DFT results

At the PBEsol level, rhombohedral AuAlS2 in R-3m shows a static ε_r of 10.7.